DFT results

At the r²SCAN level, a (210)-oriented CaAuSb surface [F-43m] shows a surface energy per unit area of 0.74 J/m².

According to r²SCAN, AlVO3 [R3c] has a rigidity modulus of 99 GPa and a modulus of elasticity of 261 GPa.

According to r²SCAN, Fe6CoAu2 [I4/mmm] has a max. atomic moment of 3.08 μ_B, a J_s of 1.86 T, an absolute value of the spin polarization at E_F of 46 % and a min(E_non-FM) − E_FM of 5 meV per magnetic atom.

At the HSEsol level, Mg6Cd6Sn12P23H [P1] shows a computed bandgap of 1.72 eV.